Calculations on a F_O center in CsAuO (I4/mmm, #139) (dopant: F, 25%) with r2SCAN+D3(BJ)-ATM yield a total magnetic moment per cell of 1 μB and a max. atomic spin moment ms of 0.163 μB.